DFT results

formula  space group  case  method  result
SrTa2O6 (strontium metatantalate)  P4/mmm  neutral Sr interstitial, 36-atom supercell, elemental reference states  PBEsol  formation energy E_f -2.79 eV
MgZr2In  I4/mmm  -  PBEsol  wavenumber of the lowest-lying optical phonon at the Brillouin zone centre (negative if imaginary) 115.2 cm^-1